| formula | symmetry | system | theory | remark | substitutional energy [eV] |
|---|---|---|---|---|---|
| RuCuAl2 | P4/mmm, no. 123 | Si_Al, 1 out of 16 | r2SCAN | doubtful: it includes the strain energy of another functional's geometry | 0.46 |
| GeSi2N4 | Imma | O substituting for N (next to 1 Ge and 3 Si), 1 in 16 | r2SCAN+D3(BJ) | - | -0.35 |
| HfPtSi | Pnma, no. 62 | Co_Pt, 1 out of 8 | PBE | - | 0.79 |
| Mn4Al11 | P-1, no. 2 | Co_Mn (site 1 of 2), 1 out of 8 | MACE-MPA-0 (machine-learned potential) | - | -0.32 |